{"compound": "V5B2P", "space_group": "I4/mcm", "system": "neutral hydrogen interstitial defect (H(i)), 32-atom cell, chemical potentials of the pure elements", "method": "DFT (LDA)", "remark": "doubtful: it includes the strain energy of another functional's geometry", "defect formation enthalpy ΔHf [eV]": -0.8}
{"compound": "TiRhCo2", "space_group": "P4/mmm", "system": "neutral titanium-on-rhodium antisite defect (TiRh), 32-atom cell, chemical potentials of the pure elements", "method": "DFT-HSE06", "remark": "doubtful: it includes the strain energy of another functional's geometry", "defect formation enthalpy ΔHf [eV]": 0.4}
{"compound": "GaAlBAs3", "space_group": "Pm", "system": "Se substituting for As (site 6 of 6), 1 in 24", "method": "DFT-PBEsol", "theoretical largest spacing between adjacent energy levels near the Fermi level [eV]": 0.510, "theoretical energy gap between occupied and unoccupied states [eV]": 0.000}
{"compound": "LuRhSn(10-10) surface", "space_group": "P-62m", "system": "film 6.5 angstroms in thickness", "method": "r2SCAN+SOC", "E_vac − EF [eV]": 3.8}
{"compound": "BaSrTe2", "space_group": "R-3m", "method": "DFT-r2SCAN", "harmonic mean of the directional hole effective masses [mₑ]": 0.404}
{"compound": "Mg3Hf2TiN6", "system": "(100) film, about 13 Å thick (on the ordered crystal's own axes), with Mn for the outermost Mg", "method": "DFT-HSE06", "net magnetization [μB per atom]": 0.4}
{"compound": "Ca2Ru3O8", "space_group": "C2/m", "method": "DFT-r2SCAN", "a [angstrom]": 11.47, "lattice constant b [angstrom]": 5.682, "cell parameter along the c axis [angstrom]": 5.294, "D_calc [g/cc]": 5.282, "average nearest-neighbor distance [angstrom]": 2.026, "conventional unit-cell parameter β [degrees]": 111.2}
{"compound": "CuZnAs", "space_group": "Cmc21", "system": "Si substituting for As, 1 in 8", "method": "DFT-HSE06", "ΔE_sub [eV]": 0.8}
{"compound": "Hg2ZnSTe2", "space_group": "I-4m2", "system": "selenium incorporated on the sulfur sublattice (SeS), sublattice concentration 1/5", "method": "MS-B86bl", "remark": "doubtful: it includes the strain energy of another functional's geometry", "ΔE_sub [eV]": -0.3}
{"compound": "Ba2CuGe2O7", "space_group": "P-421m", "method": "DFT-HSE06", "theoretical band gap [eV]": 3.6}
{"compound": "SrTl2O2", "space_group": "R-3m", "method": "MACE-MPA-0+D3(BJ) (machine-learned potential)", "remark": "without LO-TO splitting", "highest optical phonon frequency at Γ [cm⁻¹]": 397}
{"compound": "MgHgZn2Te4", "space_group": "P3m1", "system": "neutral vacancy on the tellurium sublattice (VTe) (next to 3 Hg and 1 Zn), 32-atom cell, chemical potentials of the pure elements", "method": "DFT (LDA)", "remark": "doubtful: it includes the strain energy of another functional's geometry", "defect formation enthalpy ΔHf [eV]": 2.5}
{"compound": "delta-Al3Ni2", "system": "molybdenum incorporated on the nickel sublattice (MoNi), sublattice concentration 1/12", "method": "mBEEF", "remark": "doubtful: it includes the strain energy of another functional's geometry", "ΔE_sub [eV]": 3.2}
{"compound": "Ge2SeTe(010) surface", "space_group": "Cm", "system": "film 8.1 angstroms in thickness", "method": "LAK", "remark": "doubtful: it includes the strain energy of another functional's geometry", "surface formation energy [J/m²]": 0.2}
{"compound": "RuB2", "space_group": "Pmmn", "system": "W substituting for Ru, 1 in 8", "method": "DFT (LDA)", "density of electronic states g(E) within roughly 0.4 eV on either side of the Fermi level [states/eV per atom]": 0.209}
{"compound": "BiMnSe3(010) surface", "space_group": "P2_1/m", "system": "film 7.3 angstroms in thickness", "method": "DFT-HSE06", "largest single-site spin moment (m_max) [μB]": 4.032}